Task: estimate the MACE-MPA-0 (machine-learned potential) result for Ca4SnAs in I4mm.
Answer: lowest optical phonon at the zone centre (negative if imaginary) 66.09 cm⁻¹